Calculated properties

amorphous SiO₂ bearing 2.1 trimethylsiloxy (OSiMe3) groups and 2.1 OH groups per nm², recoil ejection of Si(OH)2 from the surface, Si(OH)₂ launched outward along the surface normal with 17.43 eV, all its atoms at one velocity, 2 Si-O surface bonds, Si 4.83 Å below the highest atom, 1.45 nm² cell at 0 K, single run, the outgoing fragment being the kicked atoms with any ligands still hanging on, minus any that broke away by r2SCAN molecular dynamics (remark: may be off, as the trajectory didn't conserve energy well; a learned potential made the glass) -> greatest force pulling the departing fragment back 8.50 eV/Å, rise of the departing fragment at the greatest force 1.33 Å
rearranged form of bare monoclinic HfO2(001), then modified (O replaced by S: 2.8 per nm²), recoil ejection of HfS from the surface, kick along the outward normal to the group HfS as a whole with ligands that it shared with its neighbours, which has 4 Hf-O, 1 Hf-S and 1 S-Hf bonds to the surface and whose Hf lies 1.16 Å below the highest atom, 1.06 nm² cell at 0 K, one trajectory after a recoil of 18.43 eV, the departing fragment being the kicked atoms with any ligands that hung on them, less any that have broken away by r2SCAN molecular dynamics -> greatest force pulling the departing fragment back 6.25 eV/Å, rise of the departing fragment at the greatest force 0.75 Å